Ti5B6 (titanium boride) (#65) was studied in mBEEF, where its density of states within about 0.4 eV of the Fermi level equals 0.440 states/eV per atom. Within PBEsol, CsZnP (cesium zinc phosphide) (#187) is found to have a hole mass (harmonic mean over directions) of 0.241 m_e, a shear modulus (Hill average) of 25.14 GPa, a Young's modulus (Hill average) of 61.95 GPa, an elastic constant C11 of 99.63 GPa and an elastic constant C12 of 30.38 GPa. BaLaNiSbO6 (#8) (P = 4 GPa) was studied in PBE0-1/3, where its magnetic moment equals 0.20 μB per atom. Within r²SCAN+D3(BJ), C24H18N6 (#2) (biaxially strained by -1.2% in the (010) plane) is found to have a theoretical smallest direct gap of 0.259 eV. Within PBEsol, ordered Nb3In0.25Al0.75 (#47) (-0.75% uniaxial strain parallel to [010]) is found to have a density of states within about 0.4 eV of the Fermi level of 1.208 states/eV per atom, an energy relative to the unstrained cell of 0.756 meV/atom and a uniaxial stress, positive in tension of -1.393 GPa. Within vdW-DF2, C5H4O3 (#14) is found to have a theoretical smallest direct gap of 3.487 eV. Within HSE06, the Co-Pd-Fe compound Co4PdFe (#8) is found to have a density of states within about 0.2 eV of the Fermi level of 0.341 states/eV per atom, a spin polarisation near the Fermi level of -40.38 % and a largest spin moment on one atom of 3.297 μB. Within r²SCAN+rVV10, C7H5Br2NO2 (P-1) is found to have a hole mass (harmonic mean over directions) of 2.602 m_e.